First-principles data

[r2SCAN] Co8Ge in C2/m, No. 12: mass per unit volume = 8.98 g/cm3, E_hull (compound itself excluded from the hull) = 64 meV atom⁻¹, cohesion energy = 4.59 eV/atom, DOS at the Fermi level = 0.67 per eV per atom
[PBEsol] Cu3La2Ba10O6N6 in Immm, No. 71: mass per unit volume = 6.21 g/cm3, E_hull (compound itself excluded from the hull) = 32 meV atom⁻¹, DOS at the Fermi level = 0.40 per eV per atom
[r²SCAN+rVV10] VNbO5 in P4/n, No. 85: mass per unit volume = 4.16 g/cm3, E_hull (compound itself excluded from the hull) = -19 meV atom⁻¹, cohesion energy = 6.45 eV/atom
[r2SCAN] TiTaC in P21/m: mass per unit volume = 9.89 g/cm3, E_hull (compound itself excluded from the hull) = 36 meV atom⁻¹, cohesion energy = 7.45 eV/atom, DOS at the Fermi level = 0.72 per eV per atom